DFT results

| crystal | symmetry | system | method | density [g/cm³] | cohesive energy [eV/atom] |
|---|---|---|---|---|---|
| triclinic NbMgNa3O5 | #2 | ISPIN = 1 | r²SCAN | 3.90 | 5.07 |